formula, space group, case, theory, mean radial shift ⟨Δr⟩ of the defect's first neighbours (negative if inward) [Å], maximum change in position of a host atom [Å]
Ga3As2P, I-4m2, "neutral Ga vacancy (next to 2 As and 2 P), 30-atom cell", r2SCAN, -0.162, 0.253
NbMoS4, P-6m2, "neutral S on the Nb site (SNb), +3% biaxial strain in the (0001) plane, 24-atom supercell", rVV10, 0.062, 0.143
BaAl4, I4/mmm, "neutral vacancy on the Al sublattice (VAl) (5-fold site), supercell size: 45 atoms", r2SCAN, -0.027, 0.113
HfGeSi4N8, I-4, "neutral Ge on the Si site (GeSi), supercell size: 28 atoms", PBEsol, 0.099, 0.218